Computed values

Within PBEsol, tetragonal Pd3Ni in P4/mmm is found to have a density of states within about 0.4 eV of the Fermi energy of 1.455 states/eV per atom, a degree of spin polarisation around EF of -37.56 % and a maximum atom-resolved spin moment of 0.915 μB.
Neutral antisite tantalum on the tin sublattice (TaSn) in tetragonal TaSn2 in I4/mcm (24-atom host supercell, Sn-rich regime) was studied in optPBE-vdW (remark: doubtful: it includes the strain energy of another functional's geometry), where its energy of formation equals 0.94 eV.
A neutral Si-on-Sn antisite (site 1 of 3) in Sn3Si4Ge7 in Imm2 (28-atom cell, from the pure elements) was studied in HSE06 (remark: doubtful: it includes the strain energy of another functional's geometry), where its energy of formation equals -0.13 eV.
Within LDA, the (110) surface of Cu3SbTe4 in Pmn21 (11.1 Å film) is found to have a density of states within about 0.2 eV of the Fermi energy of 0.585 states/eV per atom.
An atomically thin sheet of orthorhombic Ge2SeTe in Pmc21 (number of layers: 1) was studied in r²SCAN+rVV10, where its ΔHf equals 0.03 eV atom⁻¹.
Within optB86b-vdW, a neutral sulfur vacancy (VS) in trigonal Na2SO3 in P-3 (36-atom simulation cell, with respect to the elemental phases) (remark: doubtful: it includes the strain energy of another functional's geometry) is found to have an energy of formation of 9.50 eV.
Within PBEsol, iridium at the cobalt position (IrCo) in cubic TaRuCoAl in F-43m (1 out of 8) is found to have a density of states within about 0.4 eV of the Fermi energy of 0.532 states/eV per atom, a degree of spin polarisation around EF of 41.20 %, a total spin magnetic moment of the cell of 7.625 μB and a maximum atom-resolved spin moment of 1.221 μB.
Within PET-OMAD-S (machine-learned potential), rhombohedral MgSc2Au4In in R-3m is found to have an elastic stiffness coefficient c44 of 30.60 GPa, an isotropic Poisson ratio (VRH) of 0.352, an isotropic aggregate VP of 3.627 km/s, an aggregate shear-wave velocity VS of 1.734 km/s and a Debye temperature from elastic constants of 220.4 K.
In substituting for Au in YbAu4 in C2/m (1 in 24) was studied in r²SCAN+D4 (remark: doubtful: it includes the strain energy of another functional's geometry), where its ΔE_sub equals -0.08 eV.
Within PBEsol, tetragonal AgCd2GaSe4 in I-42m is found to have a lowest zone-center optical phonon frequency (negative if imaginary) of 32.80 cm-1.
The (001) surface of MgRuO4 in P21/c (10.0 Å film) was studied in r2SCAN, where its surface energy σ equals 1.13 J/m².
the orthorhombic MgLa2 (001) surface in Cmcm (5.7 Å slab) was studied in r2SCAN (remark: doubtful: the cells may differ in a second way, such as a distortion that only some of them made, so their differences needn't come from the stated change), where its film thickness t from the outermost nuclear positions equals 3.908 Å.
Within WC, tetragonal AuAlS2 in P42/m is found to have a computed Eg of 3.29 eV.
the rhombohedral NaCd4P3 (11-20) surface in R-3m (6.5 Å slab) was studied in HSE06, where its CBM depth below vacuum equals 4.31 eV.
Within r2SCAN, the tetragonal AuCu2 (110) surface in I4/mmm (8.6 Å slab) is found to have a mean NN distance of 2.523 Å, a film thickness t from the outermost nuclear positions of 6.574 Å and a shortest interatomic contact of 2.461 Å.
Cl substituting for S (next to 2 Pt and 1 Zr) in ZrPt3S3Se5 in Pm (1 in 6) was studied in r²SCAN+D3(BJ), where its computed E_gap (HOMO-LUMO) equals 0.000 eV.
Pb substituting for Ag in AgH3NBr in P21/m (1 in 8) was studied in optB88-vdW (remark: doubtful: it includes the strain energy of another functional's geometry), where its ΔE_sub equals 0.47 eV.
Within EAM (force field), the tetragonal Ti2TaMo3 (110) surface in P4mm (8.9 Å slab) is found to have a surface energy σ of 1.86 J/m².
Within vdW-DF-cx, molybdenum at the hafnium position (MoHf) (next to 6 Hf and 8 Mn) in tetragonal Hf3Mn2Ir in P4/mmm (16.7% Mo substitution) is found to have a density of states within about 0.4 eV of the Fermi energy of 0.522 states/eV per atom, a total spin magnetic moment of the cell of 0.000 μB and a maximum atom-resolved spin moment of 0.000 μB.
orthorhombic Al4GaSb3Se3 in Pmm2 was studied in HSE12s, where its computed Eg equals 1.23 eV.
Within MS-PBEl, bismuth at the selenium position (BiSe) in orthorhombic MgCd2SSe2 in Imm2 (1 out of 10) is found to have a total spin magnetic moment of the cell of 0.998 μB and a maximum atom-resolved spin moment of 0.267 μB.
A neutral lanthanum vacancy (VLa) (14-fold site) in tetragonal La5Ag2Sn in I4/mcm (32-atom simulation cell) was studied in PBEsol, where its density of states within about 0.4 eV of the Fermi energy equals 1.311 states/eV per atom.
Within MS-B86bl, monoclinic Zr7ScPb8 in Cm is found to have a density of states within about 0.4 eV of the Fermi energy of 0.452 states/eV per atom.
Within HSE12, orthorhombic SrGa2B2O7 in Cmcm is found to have a computed largest gap near EF of 6.568 eV and a computed E_gap (HOMO-LUMO) of 6.568 eV.
Vanadium at the silicon position in monoclinic La2SiO5 in P21/c (1 out of 4) was studied in r2SCAN, where its computed E_gap (HOMO-LUMO) equals 0.896 eV.
An atomically thin sheet of monoclinic GaAlSe3 in C2/m (thickness of 2 layers) was studied in GAM, where its hole effective mass mh* harmonically averaged over directions equals 2.712 mₑ.
The (001) surface of TiPSe in Immm (12.0 Å film) was studied in PBEsol, where its E_vac − EF equals 5.02 eV.
Within r²SCAN+D3(BJ)-ATM+SOC, a neutral interstitial boron atom (B_i) in hexagonal Hf6PtIn2 in P-62m (27-atom simulation cell, with respect to the elemental phases) (remark: doubtful: it includes the strain energy of another functional's geometry) is found to have an energy of formation of 0.20 eV.
A neutral B vacancy (site 1 of 2) in InAl2B2As5 in P1 (30-atom cell, from the pure elements) was studied in PET-MAD-S 1.6 (machine-learned potential), where its energy of formation equals 1.95 eV.
The (010) surface of CdHgZnSe3 in Cm (4.2 Å film) was studied in HISS, where its computed Eg equals 2.91 eV.
Within r2SCAN, the tetragonal Nb5Cr4Fe (110) surface in P4/mmm (8.6 Å slab) is found to have an E_vac − EF of 4.45 eV.
Within r2SCAN, orthorhombic LaNi2Ga5 in Immm is found to have a density of states within about 0.4 eV of the Fermi energy of 0.323 states/eV per atom, an isotropic shear modulus μ (Hill approximation) of 55.74 GPa, an E_VRH of 140.9 GPa, an isotropic Poisson ratio (VRH) of 0.264, an isotropic aggregate VP of 4.824 km/s and an aggregate shear-wave velocity VS of 2.732 km/s.